{"compound": "CaMnRuSi2", "space_group": "I-4m2", "method": "HISS", "calculated band gap [eV]": 0.00}
{"compound": "Al4HfZr2C6", "space_group": "R-3m", "system": "(10-11) surface, 8.6 Å film", "method": "r²SCAN", "surface energy [J/m2]": 2.79}
{"compound": "ScPdCuSn", "space_group": "F-43m", "method": "HSE06", "density of states within about 0.4 eV of the Fermi level [states/eV per atom]": 0.241}
{"compound": "ZnCdV2O7", "space_group": "C2", "method": "PET-OMAD-S (machine-learned potential)", "bulk modulus [GPa]": 99}
{"compound": "InGa5Sb6", "space_group": "R3", "system": "substitutional As impurity at the Sb site (site 4 of 4), on 1 of 24 sublattice sites", "method": "LDA", "remark": "doubtful: it includes the strain energy of another functional's geometry", "substitution energy [eV]": -0.09}
{"compound": "CaZnP(110) surface", "space_group": "C2/m", "system": "7.4-Å-thick slab", "method": "HSE06", "electron affinity [eV]": 3.62}
{"compound": "CaYS2", "space_group": "P63/mmc", "system": "(11-20) surface, 3.9 Å film", "method": "LDA", "density of states within about 0.2 eV of the Fermi level [states/eV per atom]": 0.606}
{"compound": "Cs2ZnSnTe4(100) surface", "space_group": "I-42m", "system": "9.0-Å-thick slab", "method": "PET-MAD-S 1.6 (machine-learned potential)", "surface energy [J/m2]": 0.20}
{"compound": "orthorhombic silicon diselenide", "space_group": "Ibam", "system": "substitutional Mn impurity at the Si site, on 1 of 12 sublattice sites", "method": "BEEF-vdW", "remark": "doubtful: it relaxed to a cell whose proportions differ from the given one's by over 8%", "substitution energy [eV]": 0.76}
{"compound": "Sr2Ag4SnGe3", "space_group": "C222", "system": "substitutional Pd impurity at the Ag site (site 1 of 3), on 1 of 12 sublattice sites", "method": "r²SCAN", "substitution energy [eV]": -0.88}
{"compound": "LaAuSb", "space_group": "P63/mmc", "system": "Cd substituting for Sb, 1 in 12", "method": "BEEF-vdW", "calculated gap between filled and empty levels [eV]": 0.000}
{"compound": "TaNbMoP3", "space_group": "Amm2", "system": "neutral Mo-on-Ta antisite, 30-atom cell, from the pure elements", "method": "r²SCAN", "formation energy [eV]": 0.75}